Calculated properties

- Fe5Ga7La (Imm2, no. 44): r²SCAN DOS at the Fermi level 0.47 per eV per atom